Computed values

## Zr2Ir3Pt3 (113) (space group P4mm)
r2SCAN meta-GGA results
surface energy γ: 2.45 J m⁻²

## TaOI2Br (30-2) (space group Cm)
r2SCAN+rVV10 results
surface energy γ: 0.13 J m⁻²